DFT results

1. amorphous mixed oxide of indium, gallium and zinc in the atomic proportions 2:3:1, In atom (bonded to 6 O; 3.54 Å from the defect) at an O vacancy (charge 0; the missing O was bonded to 2 In, 1 Ga and 1 Zn; nearest metals Ga at 1.6 Å, In at 1.7 Å, Zn at 2.1 Å, In at 2.5 Å and In at 3.5 Å): HSE06 on r²SCAN geometries (remark: such values missed their lab check, which had only other elements; a learned potential made the glass) ¹¹⁵In NQCC (C_Q) 81 MHz